YSnSbO6 in P21/c; HSE; V/N 12.4 Å^3/atom
Bi₄Ba₃Li₄ in Immm, No. 71; anisotropic Eliashberg theory in PBEsol; Tc obtained by solving the anisotropic Eliashberg equations 0.0 K
ordered Cs₁.₅Na₀.₅Te in Cmcm, No. 63; r²SCAN; V/N 50.5 Å^3/atom
Zn3SiO5 in R3m; a calculation of effective masses (r2SCAN on HSE06's structure, without spin-orbit coupling); average hole effective mass 12.37 m0; DOS effective mass of electrons mde 0.42 m0; m*e along the lightest axis 0.41 m0; effective electron mass mn* in the direction of largest mass 0.47 m0; CB to CB+1 separation ΔE at the CBM k-point 4.83 eV; valence-band DOS effective mass 27.02 m0